According to r2SCAN meta-GGA, monoclinic Ti<sub>5</sub>Al<sub>2</sub> (space group C2/m, No. 12) has a lattice parameter along the a axis of 9.376 angstrom, a b of 3.872 angstrom, a lattice constant c of 6.435 angstrom, a mass density of 4.197 g/cc, an average distance from each atom to its closest neighbor of 2.797 angstrom and a cell angle beta (conventional cell) of 96.47 deg.

At the r2SCAN meta-GGA level, monoclinic Cu<sub>2</sub>ZrTe<sub>3</sub> (space group C2/m, No. 12) shows a lattice parameter along the a axis of 20.55 angstrom, a b of 4.092 angstrom, a lattice constant c of 7.359 angstrom, a mass density of 6.536 g/cc, an average distance from each atom to its closest neighbor of 2.619 angstrom and a cell angle beta (conventional cell) of 99.18 deg.

According to r2SCAN meta-GGA, trigonal MgAgCl<sub>3</sub> (space group P-31m, No. 162) (biaxially strained by -1.2% in the (11-20) plane) has a lattice parameter along the a axis of 6.578 angstrom, a lattice constant c of 6.030 angstrom, a mass density of 3.469 g/cc, an average distance from each atom to its closest neighbor of 2.494 angstrom, a shortest Cl–neighbor distance in the first coordination shell of 2.484 angstrom and a longest Cl bond length in the first coordination shell of 2.530 angstrom.

According to HSE06 hybrid DFT, rhombohedral ordered Mg<sub>0.5</sub>Cd<sub>0.25</sub>Zn<sub>0.25</sub>S (space group R3m, No. 160) has a lattice parameter along the a axis of 3.999 angstrom, a lattice constant c of 39.29 angstrom, a mass density of 3.246 g/cc and an average distance from each atom to its closest neighbor of 2.426 angstrom.